Computed values

crystal  symmetry  case  theory  volume [Å³ per atom]
BaPd2As2  I4/mmm  starting from the C2/m structure  PBEsol  20.4